First-principles data

- PtAu [Fd-3m]: PBE (remark: doubtful: it includes the strain energy of another functional's geometry) formation enthalpy 0.04 eV/atom